Crystal & Symmetry & Method & Remark & Result \\
\hline
Pt7Ta & No. 139 & AM05 & doubtful: it includes the strain energy of another functional's geometry & heat of formation -0.41 eV/atom \\
Ni5Fe2Cr & No. 139 & MEAM (force field) & - & elastic stiffness coefficient c44 103.0 GPa; Poisson's ratio ν_H in the Hill approximation 0.310; longitudinal wave velocity of the polycrystalline aggregate 5.903 km s⁻¹; transverse sound velocity v_t of the polycrystalline aggregate 3.099 km s⁻¹; elastic-constant Debye temperature T_D 459.4 K \\